Task: estimate the rVV10 result for CoNi2Ga (space group No. 123) (-3% [001] uniaxial strain, lateral dimensions fixed).
Answer: density of states within about 0.2 eV of the Fermi energy 1.136 states/eV per atom, mean Fermi velocity ⟨vF⟩ 1.964 10⁵ m/s, DOS spin polarization near EF -73.51 %, largest atomic spin magnetic moment 1.278 μ_B, energy relative to the unstrained structure 8.386 meV/atom and uniaxial tensile stress (negative in compression) -7.714 GPa

Task: estimate the PBEsol result for Y2Ag2Te (space group Amm2).
Answer: density of states within about 0.4 eV of the Fermi energy 0.866 states/eV per atom

Task: estimate the HISS result for NbPt2Cu (space group No. 123).
Answer: density of states within about 0.2 eV of the Fermi energy 0.719 states/eV per atom and mean Fermi velocity ⟨vF⟩ 4.027 10⁵ m/s

Task: estimate the rVV10 result for MoSSe (space group Cm) (+2.25% biaxial strain in the (100) plane).
Answer: energy relative to the unstrained structure 13.21 meV/atom and average of the two in-plane principal stresses (tension taken as positive) 4.586 GPa

Task: estimate the PBEsol result for RaSrSeTe (space group No. 160).
Answer: lowest zone-center optical phonon frequency (negative if imaginary) 68.03 cm-1, direction-averaged optical dielectric constant 5.872, directionally averaged long-wavelength refractive index 2.423 and double refraction (ne − no) 0.012

Q: What does r2SCAN give for ordered CSi1.5Ge2.5 (space group No. 160)?
A: The lowest zone-center optical phonon frequency (negative if imaginary) is 65.32 cm-1.

Q: What does r2SCAN give for ordered LaRu2Si0.5Ge1.5N (space group No. 38)?
A: The ρ is 7.757 g cm⁻³, the mean nearest-neighbour (NN) spacing is 2.174 Å, the length of lattice vector a is 5.827 Å, the b lattice parameter is 5.818 Å, the unit-cell parameter c is 12.07 Å and the mean nearest-neighbour (NN) separation for silicon is 1.740 Å.

Q: What does PET-MAD-S 1.6+D3(BJ) (machine-learned potential) give for 3R-MoSe2?
A: The lowest zone-center optical phonon frequency (negative if imaginary) is 159.7 cm-1.

Q: What does vdW-DF2 give for K2ZnSnSeTe3 (space group No. 8)?
A: The density of states within about 0.2 eV of the Fermi energy is 0.294 states/eV per atom.

Task: estimate the r2SCAN result for Hf6CO2 (space group No. 162).
Answer: volume 15.6 Å³ per atom

Q: What does SevenNet-0 (machine-learned potential) give for TiNbC (space group No. 8)?
A: The volume is 13.8 Å³ per atom.

Q: What does PBEsol give for ScZrRu2 (space group No. 225)?
A: The incompressibility is 183 GPa.

Task: estimate the BEEF-vdW result for SrHfIrAl (space group No. 216) (remark: without LO-TO splitting).
Answer: highest optical phonon frequency at Γ 263 cm-1

Task: estimate the GFN1-xTB (tight binding) result for B3N2As (space group P3m1) (at 8 GPa).
Answer: volume 8.1 Å³ per atom

Task: estimate the SevenNet-0 (machine-learned potential) result for Nb2Pb (space group No. 139).
Answer: lowest zone-center optical phonon frequency (negative if imaginary) 106.0 cm-1

Q: What does MACE-MPA-0 (machine-learned potential) give for Sc2RhPd (space group No. 123)?
A: The volume is 17.4 Å³ per atom.